Simulation summary

trigonal MgZnS2 in P3m1, no. 156, bands: hse06, direction: fastest, kelvin: 300, field: 100, length: 50; ensemble Monte Carlo (on r2SCAN's valleys corrected by HSE06); mean velocity of electrons over their first 50 nm at 100 kV/cm: 1.70 10⁷ cm/s; electron mobility along the field by Monte Carlo: 370 cm²/(V s)
tetragonal AgHg2GaS4 in I-42m, no. 121, bands: hse06, direction: fastest, kelvin: 300, field: 100, length: 50; ensemble Monte Carlo (on r2SCAN's valleys corrected by HSE06); mean velocity of electrons over their first 50 nm at 100 kV/cm: 3.11 10⁷ cm/s; electron mobility along the field by Monte Carlo: 620 cm²/(V s)